According to WC, LiTaO2 (P-6m2) has an electronic density of states near the Fermi level (within about 0.4 eV) of 0.466 states/eV per atom.